Zn2V9Si16 (space group P1), far pair by PET-OMat-S (machine-learned potential) -> binding energy E_b of the defect pair (negative for attraction) 0.048 eV
Cu5Si10Ge2P13 (space group Cm), far pair by r2SCAN -> binding energy E_b of the defect pair (negative for attraction) -0.327 eV
Ru5MnLa3Sb6 (space group P2), far pair by optPBE-vdW (remark: doubtful: it includes the strain energy of another functional's geometry) -> binding energy E_b of the defect pair (negative for attraction) 0.115 eV
Co6Ir5NiW4 (space group Pmm2), middle pair by HSE06 (remark: doubtful: it includes the strain energy of another functional's geometry) -> binding energy E_b of the defect pair (negative for attraction) -0.016 eV
ZnHg2Cd3SbSe5 (space group P1), close pair by optPBE-vdW (remark: doubtful: it includes the strain energy of another functional's geometry) -> binding energy E_b of the defect pair (negative for attraction) -0.610 eV
ordered Cu2ZnSnTe0.5S2.5Se (space group P1), middle pair by MACE-MPA-0+D3(BJ) (machine-learned potential) -> binding energy E_b of the defect pair (negative for attraction) 0.027 eV
Al2Ga6P2SiSb5 (space group Amm2), far pair by PET-OMat-S (machine-learned potential) -> binding energy E_b of the defect pair (negative for attraction) 0.188 eV
Au2Ir6TaY7 (space group Imm2), far pair by MS-PBEl (remark: doubtful: it includes the strain energy of another functional's geometry) -> binding energy E_b of the defect pair (negative for attraction) -0.391 eV
Sn7ZnIr4 (space group Amm2), middle pair by optB88-vdW (remark: doubtful: it includes the strain energy of another functional's geometry) -> binding energy E_b of the defect pair (negative for attraction) 0.062 eV
Ga5CdIn2Se6S2 (space group Cm), middle pair by rVV10 -> binding energy E_b of the defect pair (negative for attraction) 0.178 eV
Cu22Zn2Zr3Mg9 (space group P31m), middle pair by HSE06 (remark: doubtful: it includes the strain energy of another functional's geometry) -> binding energy E_b of the defect pair (negative for attraction) -0.069 eV
Ta16Ru2C9 (space group C2/m), close pair by HSE06 (remark: doubtful: it includes the strain energy of another functional's geometry) -> binding energy E_b of the defect pair (negative for attraction) 0.234 eV